| Formula | Space group | System | Functional | γ_surf [J/m2] |
|---|---|---|---|---|
| NiCu₃ (100) | No. 139 | 5.3 Å film | DFT-PBEsol | 2.1 |